compound & case & functional & remark & ¹⁷O quadrupolar coupling constant C_Q [MHz] \\
\hline
InGaZnO4 quenched into the amorphous state at 270 K ps⁻¹ & O atom (bonded to 2 In and 1 Ga; 3.85 Å from the defect) at interstitial H (charge -1; as H on metal; nearest metals Zn at 1.7 Å, In at 1.8 Å, Ga at 3.0 Å, Zn at 3.0 Å and Ga at 3.5 Å) & HSE06 on r2SCAN geometries & such values missed their lab check; a learned potential made the glass; usually not the lowest form at this charge & 5.72 \\